First-principles data

fragmentation of surface-bound RhH(CO)4 into surface-bound RhH(CO)3 and CO on the (111) face of rhodium initially covered by 7.9 CO/nm², 1.01 nm² cell by rev-vdW-DF2 (remark: the saddle has no imaginary mode on a rigid slab) -> breaking Rh-O bond distance at the TS 3.09 Å, net Bader charge of the adsorbate at the transition state -0.06 e, zero-point energy contribution to the forward activation barrier -0.04 eV